First-principles data

r²SCAN+rVV10 run on Ba6Bi3O2 [I4/mmm, no. 139] finished: colour CIELAB (L*) = 58, colour CIELAB (a*) = -1, colour CIELAB (b*) = -4, colour CIELAB (C*) = 4
r²SCAN+U run on SrLaMnTaO6 [Pc, no. 7] finished: mean electron mass = 3.70 electron masses